a metal-ferroelectric-metal stack of (001)-oriented P4mm PbTiO3 and Al(001) electrodes at zero bias (film of 16 cation layers, bottom termination TiO2, top termination PbO, face-centred cubic Al electrodes matched to the film lattice, ideal abrupt interfaces, single-domain, P directed away from the bottom interface) was studied in RPBE on r2SCAN+rVV10 geometries (remark: the same calculation in HSE06 missed its lab check; carriers spilled into the film in r2SCAN+rVV10, so barriers and fields reflect a pinned band edge, not the interface), where its electron barrier height for polarization directed away from the interface equals -0.17 eV, its φ_Bn at the interface where P points from the film into the electrode equals 0.26 eV, its Schottky barrier for holes Φ_Bp (P away from the contact) equals 1.97 eV and its Schottky barrier for holes Φ_Bp (P toward the contact) equals 1.54 eV.

Within HSE06 band edges on the r2SCAN+rVV10 line-up, the short-circuited Ru(0001)/Pca2_1-HfO2(111)/Ru(0001) heterostructure (6 cation planes thick, hcp Ru strained to fit the film, abrupt single-domain model, polarization counted from cubic fluorite, with 1/2 O removed for each outermost cation at its top interface, polarized toward the top interface) (remark: this method missed its lab check) is found to have an electron barrier height for polarization directed away from the interface of 2.43 eV, a φ_Bn at the interface where P points from the film into the electrode of 2.26 eV, a Schottky barrier for holes Φ_Bp (P away from the contact) of 3.67 eV and a Schottky barrier for holes Φ_Bp (P toward the contact) of 3.84 eV.

Within LDA on r2SCAN+rVV10 geometries, a shorted capacitor of polar (Pca21) Hf0.5Zr0.5O2 (001) between Mo(110) electrodes (8 cation planes thick, ordered alloy, bcc Mo strained to fit the film, abrupt single-domain model, polarization counted from cubic fluorite, with W in place of all the outermost cations and 1 O added for each outermost cation at its top interface, polarized toward the top interface) (remark: the same calculation in HSE06 missed its lab check) is found to have a φ_Bn at the interface where P points from the film into the electrode of 1.27 eV.

a wurtzite AlN(0001) film sandwiched between Ti-terminated TiN(111) electrodes under short-circuit conditions (8 cation planes thick, rock-salt TiN strained to fit the film, abrupt single-domain model, with 1 N added for each outermost cation at its top interface, polarized away from the top interface) was studied in PBEsol on r2SCAN+rVV10 geometries (remark: the same calculation in HSE06 missed its lab check; an electrode reconstructed), where its electron barrier height for polarization directed away from the interface equals 3.35 eV, its φ_Bn at the interface where P points from the film into the electrode equals 2.23 eV, its Schottky barrier for holes Φ_Bp (P away from the contact) equals 0.83 eV and its Schottky barrier for holes Φ_Bp (P toward the contact) equals 1.96 eV.